First-principles data

## ordered Hf0.5Ti0.5O2 (space group P-1)
r2SCAN meta-GGA results
average partial charge on hafnium by Bader partitioning: 2.74 e
average partial charge on titanium by Bader partitioning: 2.36 e
average partial charge on oxygen by Bader partitioning: -1.27 e